[r2SCAN] grain boundary diffusion of Pd along the Σ5 (310)[001] symmetric tilt grain boundary in fcc Au (remark: this method missed its lab check; may depend on the cell's width): segregation energy referenced to the solute's lowest-energy site in bulk Au (negative values favor segregation) = 0.04 eV